[HSE06 hybrid DFT] Ta₂AgGa₅ (P4/mmm, tetragonal): formation energy = -0.03 eV per atom
[PET-OMAD-S (machine-learned potential)] Cd3ZnSe4 (I-42m): volume = 26.6 Å³ per atom
[DFT-LDA] Ba₆HfO₈ (Fm3̄m, cubic), at 4 GPa: theoretical band gap = 2.46 eV
[SevenNet-l3i5 (machine-learned potential)] Li₂AlF₆ (P3̄m1, trigonal): formation energy = -2.85 eV per atom
[r2SCAN meta-GGA] TiNbNi₂Zn₂ (P3̄m1, trigonal), uniaxial strain ∥ [11̄00]: +1%: volume = 13.4 Å³ per atom
[rev-vdW-DF2] phosphorus mononitride (C2/m, monoclinic): density = 1.849 g/cm³, mean distance to the nearest neighbour = 1.692 Å, lattice constant a = 5.732 Å, lattice constant b = 3.303 Å, β of the conventional cell = 107.3 °, mean distance from the P site to its 3 nearest neighbours = 2.279 Å
[OFR2] BaSrAs₂ (P6̄m2, hexagonal) (remark: doubtful: the gap is so narrow that the bands may be inverted): hole mass (harmonic mean over directions) = 0.722 m_e
[DFT (PBEsol)] CsHSe (R3m, rhombohedral): elastic constant C13 = 7.69 GPa, elastic constant C33 = 9.17 GPa, elastic constant C44 = 7.15 GPa, Poisson's ratio (Hill average) = 0.358, longitudinal speed of sound in a polycrystal = 1.992 km/s, transverse speed of sound in a polycrystal = 0.938 km/s
[DFT (PBEsol)] InAl₂ (R3̄m, rhombohedral) (remark: doubtful): mean Fermi velocity = 10.89 10⁵ m/s
[DFT (PBEsol)] InGa2Ge (Pmmm): Drude plasma energy (mean over directions) = 9.142 eV, resistivity times mean free path, ρλ (mean over directions) = 7.680 10⁻¹⁶ Ω m²
[rigid-ion Morse (force field)] GdCuO₂ (P6₃/mmc, hexagonal), (0001) biaxial strain, ε∥ = -3%, ε⊥ = 0 (remark: doubtful: it relaxed to a cell whose proportions differ from the given one's by over 8%; without LO-TO splitting): highest zone-center phonon = 828 cm⁻¹
[r²SCAN+rVV10] BaYO₂Cl (P4mm, tetragonal): theoretical smallest direct gap = 4.010 eV
[r2SCAN meta-GGA] ZnPdP (F-43m): density = 7.141 g/cm³, mean distance to the nearest neighbour = 2.483 Å, lattice constant a = 5.735 Å, mean distance from the Zn site to its 4 nearest neighbours = 2.483 Å
[DFT-LDA] Mg4CdZnO6 (P-3m1): formation energy = -2.48 eV per atom
[AM05] Ba₂SrPbPt₂O₆ (Cm, monoclinic), (010) in-plane biaxial strain of +1.6%: theoretical band gap = 0.26 eV
[vdW-DF-cx] Ba₂PdPtH₈ (C2/m, monoclinic): hole mass (harmonic mean over directions) = 0.548 m_e